{"formula": "NbSe2Br2", "sg": "C2/m", "case": "+3.6% biaxial strain in the (001) plane", "xc": "PBE+D3(BJ)", "remark": "doubtful", "static dielectric constant": 8.7}
{"formula": "Cu2 O2 Sr1", "sg": "I41/amd", "case": "(110)-plane biaxial strain: +1%", "xc": "PBE+D4", "volume per atom [Å3/atom]": 15.0}
{"formula": "Ga3AlP4", "sg": "Amm2", "case": "at 6 GPa", "xc": "rSCAN", "volume per atom [Å3/atom]": 19.4}
{"formula": "N2 Nb1 Ta1", "sg": "Pmmn", "case": "under an applied pressure of 5 GPa", "xc": "GGA-PBE", "maximum distance from Nb to its first-shell neighbors [angstrom]": 2.236, "change in cell volume [%]": -1.536}
{"formula": "4H-SiC", "case": "under uniaxial strain of +0.8% in the [1-100] direction", "observed": "unstrained SiC (4H, P63mc): hole mass 1 m_e (300 K)", "xc": "DFT-LDA", "harmonic mean of the directional hole effective masses [m_e]": 0.794}
{"formula": "Al1 As1 Ga1 Sb1", "sg": "R3m", "case": "[0001], [1-100] shear strain component = +4.5%", "xc": "GGA-PBEsol", "strain energy Es [meV atom⁻¹]": 4.637, "τ [GPa]": 1.257}
{"formula": "Al1 Mo3 W2", "sg": "Pm", "case": "(100)-plane biaxial strain: +2%", "xc": "DFT-LDA", "density of states N(E) averaged over approximately EF ± 0.2 eV [states/eV per atom]": 0.594}
{"formula": "Mo1 Nb1 O8 Ti1 V1", "sg": "Cm", "xc": "DFT-LDA", "E_form [eV atom⁻¹]": -2.74}
{"formula": "Hf1 N2 Ti1", "sg": "P4/mmm", "xc": "revPBE", "volume per atom [Å3/atom]": 11.0}
{"formula": "S3 Se3 Sn2 V1", "sg": "P3m1", "case": "uniaxial [1-100] strain of -3.6%, laterally clamped", "xc": "DFT-LDA", "density of states N(E) averaged over approximately EF ± 0.2 eV [states/eV per atom]": 0.253, "spin polarisation of the electronic states near the Fermi level [%]": 50.34, "largest local spin magnetic moment μ_spin [μB]": 1.029}
{"formula": "Al2 La1 O6 Sc1", "sg": "Imm2", "case": "under an applied pressure of 4.5 GPa", "xc": "GW (G₀W₀@PBE)", "computed bandgap [eV]": 6.04}
{"formula": "C4 Ge3 Si5", "sg": "P3m1", "xc": "GGA-PBE", "E_form [eV atom⁻¹]": 0.76}